[B3LYP-D4/C-PCM] the second intermediate in the aqueous cleavage of the Si-N bond of Si(NH2)2F-N(SiH3)2 (a cluster model of silicon nitride) by water (helped by NH3), 3 further explicit waters, etchant at 1 mol/L, associative path; at this point: adduct: Si-N distance (bond to the leaving group) = 1.779 Å, Si-O distance (new bond) = 1.792 Å, angle between the new bond and the bond to the leaving group = 94 degrees
[r2SCAN ΔSCF on r2SCAN+rVV10 geometries] clean (010) surface of β-Ga2O3, surface Ga atom (bonded to H and 3 O; level with the adsorbate-free surface's top heavy atom) beside reacted trisilylamine (split into H8NSi3 (on Ga and O) and H (on Ga)), areal coverage of 0.73 per square nanometer (remark: its lab check passed, but had no case like this; the surface is metastable, as it has a lower form; its calibration, in a metal, may not carry over; other products may be lower): core-level Ga 2p3/2 binding energy (from the vacuum level of the adsorbate-free surface, calibrated to one measured line) = 1123.26 eV